Computed values

r²SCAN run on Tl2VF6 [Fm-3m, No. 225], +1.6% uniaxial strain along [111] (remark: doubtful: the cells may be in different spin or electronic states, so their differences needn't come from the stated change) finished: N(E) within ~0.2 eV of E_F = 0.592 states/eV per atom, largest atomic spin magnetic moment = 0.872 Bohr magnetons, strain-induced change in total energy = -8.304 meV per atom
SevenNet-0 (machine-learned potential) run on Sr3CaGa2 [P4/mmm] finished: G_H = 8.85 GPa, Hill Young's modulus E_H = 23.45 GPa, elastic stiffness coefficient c11 = 33.51 GPa, elastic stiffness coefficient c12 = 17.76 GPa, elastic stiffness coefficient c13 = 18.44 GPa, elastic stiffness coefficient c33 = 25.87 GPa